First-principles data

DFT-PBEsol predicts that Hg3Zn3S5Se [P3m1] has an elastic tensor component C33 of 119.0 GPa, an elastic tensor component C44 of 19.54 GPa, an isotropic Poisson ratio (VRH) of 0.349, a longitudinal wave speed cL in a polycrystal of 3.858 km/s, a polycrystalline transverse sound velocity of 1.858 km/s and an elastic-constant Debye temperature TD of 219.7 K. optPBE-vdW gives K1 Li1 S1 [P-6m2] an elastic tensor component C33 of 49.57 GPa, an elastic tensor component C44 of 13.13 GPa, an isotropic Poisson ratio (VRH) of 0.226, a longitudinal wave speed cL in a polycrystal of 5.333 km/s, a polycrystalline transverse sound velocity of 3.173 km/s and an elastic-constant Debye temperature TD of 366.3 K. DFT-PBEsol predicts that Cu4 Ga2 Sc1 Zr1 [P-6m2] has an elastic tensor component C33 of 225.5 GPa, an elastic tensor component C44 of 53.48 GPa, an isotropic Poisson ratio (VRH) of 0.291, a longitudinal wave speed cL in a polycrystal of 5.343 km/s, a polycrystalline transverse sound velocity of 2.900 km/s and an elastic-constant Debye temperature TD of 392.0 K. DFT-PBEsol gives Mo1 Nb4 [I4/m] an elastic tensor component C33 of 297.9 GPa, an elastic tensor component C44 of 26.44 GPa, a Drude plasma energy ħω_p averaged over directions of 7.720 eV, an intraband plasma energy for polarisation parallel to the basal plane of 7.414 eV, an unscreened plasma frequency along c of 8.297 eV and a ρ0λ averaged over transport directions of 5.230 10⁻¹⁶ Ω m². DFT-PBEsol predicts that La2 Sr1 Zn3 [P4/mmm] has an elastic tensor component C33 of 69.74 GPa, an elastic tensor component C44 of 30.58 GPa, a Drude plasma energy ħω_p averaged over directions of 3.522 eV, an intraband plasma energy for polarisation parallel to the basal plane of 3.744 eV, an unscreened plasma frequency along c of 3.031 eV and a ρ0λ averaged over transport directions of 18.52 10⁻¹⁶ Ω m². DFT-PBEsol predicts that NbRu3Si4 [R3] has an elastic tensor component C33 of 411.0 GPa, an elastic tensor component C44 of 81.37 GPa, an isotropic Poisson ratio (VRH) of 0.302, a longitudinal wave speed cL in a polycrystal of 6.751 km/s, a polycrystalline transverse sound velocity of 3.596 km/s and an elastic-constant Debye temperature TD of 502.3 K. DFT-PBEsol gives In1 Pd5 [R32] an elastic tensor component C33 of 285.1 GPa, an elastic tensor component C44 of 39.97 GPa, a Drude plasma energy ħω_p averaged over directions of 4.700 eV, an intraband plasma energy for polarisation parallel to the basal plane of 5.183 eV, an unscreened plasma frequency along c of 3.543 eV and a ρ0λ averaged over transport directions of 10.86 10⁻¹⁶ Ω m². DFT-PBEsol predicts that Al2 As6 Ga5 P1 [R3m] has an elastic tensor component C33 of 146.5 GPa, an elastic tensor component C44 of 37.97 GPa, an isotropic Poisson ratio (VRH) of 0.250, an empirical Vickers hardness estimate of 6.518 GPa, a longitudinal wave speed cL in a polycrystal of 5.258 km/s and a polycrystalline transverse sound velocity of 3.034 km/s. rVV10 predicts that Mo1 Nb1 S1 Se3 [P3m1] has an elastic tensor component C33 of 57.76 GPa, an elastic tensor component C44 of 9.37 GPa and an isotropic Poisson ratio (VRH) of 0.282. DFT (LDA) gives BeS [P42/mnm] an elastic tensor component C33 of 204.7 GPa, an elastic tensor component C44 of 56.54 GPa, an isotropic Poisson ratio (VRH) of 0.289, a longitudinal wave speed cL in a polycrystal of 8.123 km/s, a polycrystalline transverse sound velocity of 4.426 km/s and an elastic-constant Debye temperature TD of 603.8 K. DFT-PBEsol predicts that C1 Hf1 N1 Zr1 [I-4m2] has an elastic tensor component C33 of 549.6 GPa, an elastic tensor component C44 of 171.8 GPa, an isotropic Poisson ratio (VRH) of 0.202, a longitudinal wave speed cL in a polycrystal of 7.133 km/s, a polycrystalline transverse sound velocity of 4.361 km/s and an elastic-constant Debye temperature TD of 625.3 K. DFT-PBEsol gives C6 V5 Zr1 [P4/mmm] an elastic tensor component C33 of 631.8 GPa, an elastic tensor component C44 of 174.3 GPa, an isotropic Poisson ratio (VRH) of 0.225, a longitudinal wave speed cL in a polycrystal of 9.521 km/s, a polycrystalline transverse sound velocity of 5.669 km/s and an elastic-constant Debye temperature TD of 883.3 K. DFT (LDA) predicts that ordered AlP0.25As0.75 [P-4m2] has an elastic tensor component C33 of 116.9 GPa, an elastic tensor component C44 of 56.10 GPa, an isotropic Poisson ratio (VRH) of 0.268, an empirical Vickers hardness estimate of 6.512 GPa, a longitudinal wave speed cL in a polycrystal of 6.251 km/s and a polycrystalline transverse sound velocity of 3.517 km/s. DFT-PBEsol predicts that Li1 Na2 Nb1 S4 [P-42m] has an elastic tensor component C33 of 25.31 GPa, an elastic tensor component C44 of 2.13 GPa, an isotropic Poisson ratio (VRH) of 0.301, a longitudinal wave speed cL in a polycrystal of 3.118 km/s, a polycrystalline transverse sound velocity of 1.662 km/s and an elastic-constant Debye temperature TD of 168.2 K. DFT-PBEsol predicts that V4AuAlC2 [P-6m2] has an elastic tensor component C33 of 349.1 GPa, an elastic tensor component C44 of 115.2 GPa, an isotropic Poisson ratio (VRH) of 0.248, a longitudinal wave speed cL in a polycrystal of 6.787 km/s, a polycrystalline transverse sound velocity of 3.930 km/s and an elastic-constant Debye temperature TD of 568.7 K. DFT-r2SCAN gives Cu2 Hg1 Se4 Si1 [I-42m] an elastic tensor component C33 of 82.52 GPa, an elastic tensor component C44 of 34.57 GPa, an isotropic Poisson ratio (VRH) of 0.330, a longitudinal wave speed cL in a polycrystal of 4.028 km/s, a polycrystalline transverse sound velocity of 2.029 km/s and an elastic-constant Debye temperature TD of 239.8 K. DFT-PBEsol predicts that As1 Ir1 La1 O1 [P4/nmm] has an elastic tensor component C33 of 123.8 GPa, an elastic tensor component C44 of 55.78 GPa, an isotropic Poisson ratio (VRH) of 0.271, a longitudinal wave speed cL in a polycrystal of 4.436 km/s, a polycrystalline transverse sound velocity of 2.486 km/s and an elastic-constant Debye temperature TD of 316.7 K. DFT-r2SCAN gives Ag2 Ca1 Ge2 Y1 [P-3m1] an elastic tensor component C33 of 76.38 GPa, an elastic tensor component C44 of 35.57 GPa, an isotropic Poisson ratio (VRH) of 0.249, a longitudinal wave speed cL in a polycrystal of 4.394 km/s, a polycrystalline transverse sound velocity of 2.541 km/s and an elastic-constant Debye temperature TD of 300.9 K. DFT-PBEsol predicts that Hf3 N1 [R-3c] has an elastic tensor component C33 of 265.8 GPa, an elastic tensor component C44 of 95.59 GPa, an isotropic Poisson ratio (VRH) of 0.272, a longitudinal wave speed cL in a polycrystal of 4.516 km/s, a polycrystalline transverse sound velocity of 2.527 km/s and an elastic-constant Debye temperature TD of 326.2 K. DFT-PBEsol gives C2 P1 Sn1 Ta4 [P-6m2] an elastic tensor component C33 of 328.0 GPa, an elastic tensor component C44 of 129.7 GPa, an isotropic Poisson ratio (VRH) of 0.289, a longitudinal wave speed cL in a polycrystal of 5.204 km/s, a polycrystalline transverse sound velocity of 2.836 km/s and an elastic-constant Debye temperature TD of 387.7 K. DFT-PBEsol predicts that Al3 B1 N2 P2 [P-4m2] has an elastic tensor component C33 of 211.4 GPa, an elastic tensor component C44 of 121.6 GPa, an isotropic Poisson ratio (VRH) of 0.248, an empirical Vickers hardness estimate of 13.87 GPa, a longitudinal wave speed cL in a polycrystal of 9.661 km/s and a polycrystalline transverse sound velocity of 5.594 km/s. DFT-PBEsol gives ordered W0.25Mo0.75Ru [P-6m2] an elastic tensor component C33 of 585.9 GPa, an elastic tensor component C44 of 123.7 GPa, an isotropic Poisson ratio (VRH) of 0.315, a longitudinal wave speed cL in a polycrystal of 6.174 km/s, a polycrystalline transverse sound velocity of 3.209 km/s and an elastic-constant Debye temperature TD of 439.9 K. DFT-PBEsol predicts that B4 V1 Y1 [P6/mmm] has an elastic tensor component C33 of 423.8 GPa, an elastic tensor component C44 of 226.7 GPa, a Drude plasma energy ħω_p averaged over directions of 4.001 eV, an intraband plasma energy for polarisation parallel to the basal plane of 4.475 eV, an unscreened plasma frequency along c of 2.824 eV and a ρ0λ averaged over transport directions of 16.77 10⁻¹⁶ Ω m². DFT-PBEsol predicts that Hf2Ti3MoN6 [P-3m1] has an elastic tensor component C33 of 471.2 GPa, an elastic tensor component C44 of 209.6 GPa, an isotropic Poisson ratio (VRH) of 0.264, a longitudinal wave speed cL in a polycrystal of 7.437 km/s, a polycrystalline transverse sound velocity of 4.210 km/s and an elastic-constant Debye temperature TD of 644.7 K. DFT-PBEsol predicts that V3Au2 [I4/mmm] has an elastic tensor component C33 of 232.7 GPa, an elastic tensor component C44 of 64.57 GPa, an isotropic Poisson ratio (VRH) of 0.365, a longitudinal wave speed cL in a polycrystal of 4.649 km/s, a polycrystalline transverse sound velocity of 2.143 km/s and an elastic-constant Debye temperature TD of 294.7 K. DFT-PBEsol predicts that Be1 Mg2 P2 [P3m1] (remark: doubtful: two programs disagree under PBEsol) has an elastic tensor component C33 of 63.88 GPa. DFT-PBEsol predicts that Mo1 Ta4 [R-3m] has an elastic tensor component C33 of 337.4 GPa, an elastic tensor component C44 of 79.95 GPa, an isotropic Poisson ratio (VRH) of 0.348, a longitudinal wave speed cL in a polycrystal of 4.486 km/s, a polycrystalline transverse sound velocity of 2.167 km/s and an elastic-constant Debye temperature TD of 281.4 K. DFT-HSE06 predicts that Ca2 Cd1 O6 W1 [R3] has an elastic tensor component C33 of 136.8 GPa, an elastic tensor component C44 of 38.34 GPa, an isotropic Poisson ratio (VRH) of 0.324, a longitudinal wave speed cL in a polycrystal of 5.358 km/s, a polycrystalline transverse sound velocity of 2.736 km/s and an elastic-constant Debye temperature TD of 386.2 K. DFT-PBEsol gives Mn1 Nb8 [I4/mmm] an elastic tensor component C33 of 280.4 GPa, an elastic tensor component C44 of 19.90 GPa, an isotropic Poisson ratio (VRH) of 0.421, a longitudinal wave speed cL in a polycrystal of 5.139 km/s, a polycrystalline transverse sound velocity of 1.896 km/s and an elastic-constant Debye temperature TD of 250.7 K. DFT-PBEsol predicts that Ni1 Si1 Ti1 [P63mc] has an elastic tensor component C33 of 250.3 GPa, an elastic tensor component C44 of 113.2 GPa, a Drude plasma energy ħω_p averaged over directions of 1.577 eV, an intraband plasma energy for polarisation parallel to the basal plane of 1.750 eV, an unscreened plasma frequency along c of 1.158 eV and a ρ0λ averaged over transport directions of 42.62 10⁻¹⁶ Ω m². DFT-PBEsol predicts that BaRu2O6 [P-31m] has an elastic tensor component C33 of 89.97 GPa, an elastic tensor component C44 of 32.73 GPa, an isotropic Poisson ratio (VRH) of 0.345, a longitudinal wave speed cL in a polycrystal of 5.060 km/s, a polycrystalline transverse sound velocity of 2.460 km/s and an elastic-constant Debye temperature TD of 337.3 K. DFT-PBEsol predicts that Al1 Ga2 Sr4 [R-3m] has an elastic tensor component C33 of 48.83 GPa, an elastic tensor component C44 of 17.60 GPa, an isotropic Poisson ratio (VRH) of 0.232, a longitudinal wave speed cL in a polycrystal of 3.528 km/s, a polycrystalline transverse sound velocity of 2.085 km/s and an elastic-constant Debye temperature TD of 215.7 K.